| formula | symmetry | theory | result |
|---|---|---|---|
| Cu2MgSnSe4 | I-4 | DFT-HSE06 | calculated least direct gap 0.99 eV; calculated band gap with spin-orbit coupling 0.91 eV |
| simmonsite (Na2LiAlF6) | - | DFT-HSE06 | calculated least direct gap 10.05 eV |